DFT results

formula	space group	system	experiment	functional	remark	net magnetic moment μ [Bohr magnetons per atom]
SrCrSi$_{2}$O$_{7}$	Cmcm	-	-	r2SCAN	-	0.00
MnFe$_{2}$PtGe$_{2}$	P3m1	-	-	r2SCAN+rVV10	-	1.33
Mn$_{2}$SiO$_{4}$	Fd$\bar{3}$m	-	-	PBEsol	not the ground state	1.39
Ni$_{3}$Fe	C2/m	-	Fe0.25Ni0.75 (Pm-3m): saturation moment per atom 1.22 μB (single crystal, 300 K, atomically ordered, volume magnetization)	PW91	-	1.14
Mo3ReS4Se4	No. 156	under biaxial strain of -2.25% in the (0001) plane	-	PBE+D3(BJ)	-	0.00
RuCo$_{2}$Cu	Imm2	-	-	SCAN	-	1.04
VNCl	Cmmm	at 2 GPa	-	HSE06	-	0.19
CsVBr$_{3}$	P6$_{3}$/mmc	+3% biaxial strain in the (0001) plane, other dimensions held	-	PBEsol	-	0.60